Calculations on the Zn_Al–Zn_Al complex in sapphire (alumina) (charge +1, spin 3/2, about C1 symmetry, nucleus: O with 3 Al at 1.89 to 1.96 Å and 1 Zn at 2.14 Å, 2.48 Å from the atom with the most spin) with DD-PBE0 on HSE06 geometries (remark: the ground state is unsure) yield an isotropic hyperfine interaction with the oxygen-17 nucleus of -13.9 MHz, an anisotropic ¹⁷O hyperfine coupling constant b (A∥ = a + 2b) of -25.8 MHz, a ¹⁷O quadrupole coupling constant of -8.48 MHz and a Voronoi atomic spin population ρ of 0.469 electrons.

With DD-PBE0 on HSE06 geometries, we obtain for Sn on Hf's site next to W on Hf's site in monoclinic HfO2 (P21/c) (charge -2, spin 1, about C1 symmetry, nucleus: O with 1 W at 1.99 Å, 1 Hf at 2.04 Å and 1 Sn at 2.28 Å, 1.99 Å from the atom with the most spin) an isotropic hyperfine interaction with the oxygen-17 nucleus of 0.02 MHz, an anisotropic ¹⁷O hyperfine coupling constant b (A∥ = a + 2b) of -2.64 MHz and a Voronoi atomic spin population ρ of 0.065 electrons.

With r²SCAN on HSE06 geometries, we obtain for Ag on Zr's site in monoclinic ZrO2 (P21/c) (charge 0, spin 1/2, about C1 symmetry, nucleus: O with 3 Zr at 2.08 to 2.18 Å and 1 O at 2.36 Å, 2.36 Å from the atom with the most spin) (remark: a lower, rearranged state exists; in a test radical the isotropic part was over 25% off the all-electron value) an isotropic hyperfine interaction with the oxygen-17 nucleus of -44.1 MHz and an anisotropic ¹⁷O hyperfine coupling constant b (A∥ = a + 2b) of -33.0 MHz.

With hybrid DFT (HSE06), we obtain for the Li_Mg–Va_Mg complex in B1 magnesium oxide (charge 0, spin 1/2, about C2v symmetry, nucleus: O with 5 Mg at 2.00 to 2.06 Å, 3.07 Å from the atom with the most spin, mean of 2 alike) an isotropic hyperfine interaction with the oxygen-17 nucleus of -3.00 MHz, an anisotropic ¹⁷O hyperfine coupling constant b (A∥ = a + 2b) of -2.44 MHz, a ¹⁷O quadrupole coupling constant of 1.04 MHz, an asymmetry parameter of the electric-field-gradient (EFG) tensor of 0.30, a Voronoi atomic spin population ρ of 0.013 electrons and a Np↑ − Np↓ in the atom's PAW sphere of 0.011 electrons.